Simulation summary

Within PBE0, In6AlGaSe6S2 (P1) (remark: doubtful: it includes the strain energy of another functional's geometry) is found to have an energy of mixing ΔE_mix (reference states: In3GaSe3S and In3AlSe3S, both in space group Cm) of -0.438 meV atom⁻¹.